DFT results

[r²SCAN ΔSCF on r²SCAN+rVV10 geometries] OH-terminated amorphous HfO2 (6.7 OH nm⁻²), surface O atom (bonded to 2 H and Hf; donating an H bond to Br, donating an H bond to O; 0.1 Å below the adsorbate-free surface's top heavy atom) beside reacted HBr (split into Br (with no bond to the surface) and H (on O)), θ = 0.84 nm⁻² (remark: its lab check passed, but had no case like this; one small patch, and a learned potential made the glass; other products may be lower): BE(O 1s) relative to E_vac of the surface prior to adsorption (single-line experimental calibration) = 537.49 eV, O 1s CLS relative to the substrate component = 3.14 eV, initial-state part of BE(O 1s) − BE(substrate O 1s) = 1.50 eV, O 1s core-level shift from the substrate line (final-state part only) = 1.64 eV
[ωB97X-D3(BJ)] gaseous CoCl2, name: cobalt dichloride: harmonic vibrational wavenumber (mode 1 of 4, in increasing order) = 76 cm⁻¹, harmonic vibrational wavenumber (mode 2 of 4, in increasing order) = 79 cm⁻¹, harmonic vibrational wavenumber (mode 3 of 4, in increasing order) = 356 cm⁻¹, harmonic vibrational wavenumber (mode 4 of 4, in increasing order) = 512 cm⁻¹
[harmonic transition-state theory on rev-vdW-DF2] the reaction AlH(acac)* → Al(acac)* + H* on Ir(111), acac: acetylacetonate (remark: this method missed its lab check on barriers; a stray imaginary mode, so a lower structure may lie near; no saddle was found on the path): log10(k1/s⁻¹), forward step, T = 200 °C = 12.5, log10(k1/s⁻¹), forward step, T = 300 °C = 12.7, log10(k1/s⁻¹), forward step, T = 400 °C = 12.9, log10 of the reverse rate constant in s⁻¹ at 300 °C, per site at unit coverages = 13.1
[transition-state theory on r²SCAN+rVV10 (no better than guessing on published processes)] bare Mo(110) versus amorphous Si3N4 with 4.3 NH2 and 4.3 NH per nm², initial uptake of bis(acetylacetonato)dioxomolybdenum after the inhibitor bis(dimethylamino)dimethylsilane (100 Pa; a layer with a one-molecule gap in each cell wherever it stays), precursor at 10 Pa (remark: this method missed its lab check on sticking probabilities; first steps on ideal surfaces, not a film's selectivity; one patch of a glass that a learned potential made; the slab has a lower form; this approach missed its lab check on selectivity; uptake on Mo(110) may be too high; uptake on Si3N4 may be too low): log10 of the Mo(110)/Si3N4 uptake rate ratio at 150 °C = 1.2, log10 of the Mo(110)/Si3N4 uptake rate ratio at 250 °C = 2.2, log10 of the Mo(110)/Si3N4 uptake rate ratio at 350 °C = 3.0
[unimolecular rate theory on ωB97M-V//PBE0-D3(BJ)] gaseous CF2CO, 10 Pa in 100 Pa of N2 (remark: this method missed its lab check on main-group rates; faster routes may be missing): upper-limit log10 k_tot (k_tot in s⁻¹), single-step unimolecular dissociation, all channels, 100 °C = 7.0, upper-limit log10 k_tot (k_tot in s⁻¹), single-step unimolecular dissociation, all channels, 200 °C = 6.9, upper-limit log10 k_tot (k_tot in s⁻¹), single-step unimolecular dissociation, all channels, 300 °C = 6.9, upper-limit log10 k_tot (k_tot in s⁻¹), single-step unimolecular dissociation, all channels, 400 °C = 6.8
[B2GP-PLYP-D3(BJ)//ωB97X-D3(BJ)] the gas-phase dissociation C3H6 → allyl + H, parent molecule: propene, allyl: allyl radical (remark: not checked against measurements): bond dissociation energy (BDE) at 0 K = 3.65 eV
[r²SCAN-D4//ωB97X-D3(BJ)] gaseous RhF2(OH)⁺, doublet, cation of: difluoro(hydroxo)rhodium (remark: a ground state's spin is unsure): Eel(quartet) − Eel(doublet) = -0.02 eV
[hybrid DFT (HSE06)] alpha-Si3N4, point defect Mg_i (remark: a further charge may be stable; a lower state may be missing; this method missed its lab check): maximum stable charge state = 2 e, lowest thermodynamically stable charge state = 0.00 e
[PBE0-D3(BJ)/SMD//B3LYP-D4] aqueous-phase reaction of F⁻ with GeH2(SiH3)-H (SiGe cluster model) that breaks the Ge-H bond, extra explicit H2O: 3, etchant: 1 mol/L, pathway: direct, no adduct (remark: this method missed its lab check; the change with temperature is unreliable; ωB97M-V's barriers for Ge and SiGe are far above those from measured etch rates): log10 of the Eyring rate constant per bond (s⁻¹) at 80 °C and 1 M etchant = -14.7
[a collision-limit estimate on CCSD(T)//PBE0-D3(BJ)] gas-phase reaction Cu(hfac)(C2Me2) → Cu(hfac) + butyne, C2Me2: 2-butyne, butyne: 2-butyne, hfac: hexafluoroacetylacetonato (remark: not checked against measurements): upper limit of log10 k∞ (k∞ in s⁻¹) at 200 °C = -0.7, upper limit of log10 k∞ (k∞ in s⁻¹) at 300 °C = 2.7, upper limit of log10 k∞ (k∞ in s⁻¹) at 400 °C = 5.1
[a mean-field microkinetic model on r²SCAN+rVV10//rev-vdW-DF2 (worse than guessing on published processes)] thermal ALD cycle MoO2Cl2 / purge / HCOOH / purge for Mo on Mo(110), doses: 10 Pa for 2 s then 100 Pa for 10 s, with 5 s purges (remark: this model missed its lab check; saturation is unsure, as dense layers rebuild the surface): lower bound of the atomic layer deposition temperature window, scanned over 50–400 °C = 75 °C, upper edge of the ALD window within the scanned range of 50 to 400 °C = 100 °C
[hybrid DFT (HSE06)] interstitial O in a non-crystalline In-Ga-Zn mixed oxide (In:Ga:Zn = 3:2:1 by moles of metal), at a site where it rests at charge 0 as a peroxide ion, with O bonded to Ga at 1.91 Å, In at 2.16 Å, and O bonded to Zn at 1.98 Å, Ga at 2.01 Å (remark: a learned potential made the glass; not checked against measurements, and a related check on crystals missed; a single hole may be bound too weakly; one site in one model): (0/1−) thermodynamic transition level below the conduction band edge = 0.36 eV, (1−/2−) thermodynamic transition level below the conduction band edge = 1.39 eV, (0/1−) thermodynamic transition level above the valence band edge = 2.11 eV, (1−/2−) thermodynamic transition level above the valence band edge = 1.07 eV